Simulation summary

formula  system  functional  remark  result
a-In–Ga–Zn–O with cation ratio In:Ga:Zn = 1:1:2  Zn atom (neighbours O at 1.91, 2.01 and 2.06 Å; H at 1.63 Å; nearest metal Zn at 2.78 Å; 1.63 Å from the defect) at an O vacancy holding one H (charge 0; as H on metal; the missing O was bonded to 1 In and 2 Zn; nearest metals Zn at 1.7 Å, Zn at 2.0 Å, In at 2.3 Å, Zn at 3.0 Å and Zn at 3.1 Å)  r2SCAN  a learned potential made the glass; this form is never the stable one in HSE06  net s spin on the atom (in its PAW sphere) 0.003 electrons; net p spin on the atom (in its PAW sphere) 0.005 electrons; net d spin on the atom (in its PAW sphere) 0.000 electrons
reduced-density amorphous InGaZnO4 (ρ = 4.75 g cm⁻³)  In atom (neighbours O at 2.14, 2.14, 2.17, 2.22, 2.24 and 2.32 Å; nearest metal Zn at 3.09 Å; 4.32 Å from the defect) at an O vacancy holding one H (charge 0; as H on metal; the missing O was bonded to 3 In; nearest metals In at 2.3 Å, In at 2.3 Å, In at 3.0 Å, Zn at 3.2 Å and Ga at 3.2 Å)  r2SCAN  a learned potential made the glass; this form is never the stable one in HSE06  net s spin on the atom (in its PAW sphere) 0.002 electrons; net p spin on the atom (in its PAW sphere) 0.000 electrons; net d spin on the atom (in its PAW sphere) 0.000 electrons
amorphous gallium zinc oxide with an atomic Ga:Zn ratio of 2:1  Ga atom (neighbours O at 1.87, 1.89 and 1.93 Å; nearest metal Ga at 2.98 Å; 3.31 Å from the defect) with the most spin in its sphere at an O vacancy holding one H (charge 0; as H on metal; the missing O was bonded to 2 Ga and 1 Zn; nearest metals Ga at 1.8 Å, Ga at 1.9 Å, Zn at 3.3 Å, Ga at 3.3 Å and Ga at 3.3 Å)  HSE06 on r²SCAN geometries  a learned potential made the glass; the structure isn't a minimum in HSE06; it may ionize in a larger cell; this form is never the stable one in HSE06  net s spin on the atom (in its PAW sphere) 0.170 electrons; net p spin on the atom (in its PAW sphere) 0.099 electrons; net d spin on the atom (in its PAW sphere) 0.007 electrons
amorphous indium gallium oxide with an atomic In:Ga ratio of 1:2  O atom (neighbours In at 2.04 Å (which has 4 O), In at 2.11 Å (4 O), In at 2.24 Å (6 O); 3.38 Å from the defect) at an O vacancy holding one H (charge 0; as H on metal; the missing O was bonded to 1 In and 2 Ga; nearest metals Ga at 1.8 Å, In at 2.2 Å, Ga at 2.3 Å, Ga at 3.3 Å and Ga at 3.7 Å)  r2SCAN  a learned potential made the glass; this form is never the stable one in HSE06  net s spin on the atom (in its PAW sphere) 0.008 electrons; net p spin on the atom (in its PAW sphere) 0.097 electrons
amorphous gallium zinc oxide with an atomic Ga:Zn ratio of 1:1  Ga atom (neighbours O at 1.82, 1.82, 1.85 and 1.88 Å; nearest metal Zn at 2.88 Å; 4.63 Å from the defect) at an O vacancy holding one H (charge 0; as H on metal; the missing O was bonded to 1 Ga and 2 Zn; nearest metals Ga at 1.7 Å, Zn at 2.0 Å, Zn at 2.1 Å, Ga at 2.9 Å and Zn at 3.3 Å)  LAK on r²SCAN geometries  a learned potential made the glass; it may ionize in a larger cell; this form is never the stable one in HSE06  net s spin on the atom (in its PAW sphere) 0.005 electrons; net p spin on the atom (in its PAW sphere) 0.005 electrons; net d spin on the atom (in its PAW sphere) 0.001 electrons